Simulation summary

Within RPBE, a CsCl-type RuAl bicrystal with Mo-for-Al substitution at its Σ5 (310)[001] symmetric tilt boundary (1.18 solute atoms per nm²) (remark: not checked against measurements; the solute's site lies off the boundary plane) is found to have a lowest segregation energy relative to the same kind of site in bulk RuAl (negative if bound) of 0.35 eV.